DFT results

Ni1 Se4 V1 (Cm) was studied in r²SCAN + SOC, where its nickel orbital moment m_orb for the [0.31 0 1] spin direction equals 0.022 Bohr magnetons, its vanadium orbital moment m_orb for the [0.31 0 1] spin direction equals -0.026 Bohr magnetons and its orbital moment μL of Ni for b-axis magnetisation equals 0.015 Bohr magnetons.
Cr2VS4 (C2/m) was studied in r²SCAN + SOC, where its chromium orbital moment m_orb for the [0.08 0.34 1] spin direction equals -0.014 Bohr magnetons, its vanadium orbital moment m_orb for the [0.08 0.34 1] spin direction equals -0.019 Bohr magnetons, its chromium orbital moment m_orb for the [0.11 1 −0.05] spin direction equals -0.014 Bohr magnetons and its vanadium orbital moment m_orb for the [0.11 1 −0.05] spin direction equals -0.020 Bohr magnetons.
Mn1 V2 (I4/mmm) was studied in r²SCAN + SOC, where its m_orb(Mn) for M ∥ c equals 0.007 Bohr magnetons and its μ_orb of Mn (spins ∥ a) equals 0.007 Bohr magnetons.
Within r²SCAN + SOC, Cl4 Cs1 Mn1 Tl1 (P2₁/m) is found to have a manganese orbital moment m_orb for the [1 0 0.18] spin direction of 0.005 Bohr magnetons and an orbital moment μL of Mn for b-axis magnetisation of 0.005 Bohr magnetons.
Within r²SCAN + SOC, HfTa2Co9 (R-3m) is found to have a m_orb(Hf) for M ∥ c of -0.036 Bohr magnetons and a μ_orb of Hf (spins ∥ a) of -0.047 Bohr magnetons.
Within r²SCAN + SOC, Ca3 Ni7 Pd2 (R-3m) is found to have a μ_orb of Pd (spins ∥ a) of 0.011 Bohr magnetons.
Au1 Mn1 Te4 (P2/m) was studied in r²SCAN + SOC, where its manganese orbital moment m_orb for the [1 0 0.81] spin direction equals 0.056 Bohr magnetons and its gold orbital moment m_orb for the [1 0 0.81] spin direction equals 0.009 Bohr magnetons.
Within r²SCAN + SOC, Mn1 Rb2 Sc2 Se6 (C2/m) is found to have an orbital moment μL of Mn with magnetisation parallel to [4 0 −1] of 0.029 Bohr magnetons.
Within r²SCAN + SOC, Sc2Ni9Cu (P4/mmm) is found to have a m_orb(Sc) for M ∥ c of -0.001 Bohr magnetons and a μ_orb of Sc (spins ∥ a) of -0.002 Bohr magnetons.
Within r²SCAN + SOC, Li5FeBr8 (Cmmm) is found to have an iron orbital moment m_orb for the [0.35 1 0] spin direction of 0.070 Bohr magnetons and a m_orb(Fe) for M ∥ c of 0.062 Bohr magnetons.
V5FeSi2 (P-4m2) was studied in r²SCAN + SOC, where its m_orb(Fe) for M ∥ c equals 0.033 Bohr magnetons and its μ_orb of Fe (spins ∥ a) equals 0.023 Bohr magnetons.
Al1 Co1 Fe1 Si1 (Pmmm) was studied in r²SCAN + SOC, where its μ_orb of Fe (spins ∥ a) equals 0.006 Bohr magnetons, its μ_orb of Co (spins ∥ a) equals 0.009 Bohr magnetons and its m_orb(Co) for M ∥ c equals 0.017 Bohr magnetons.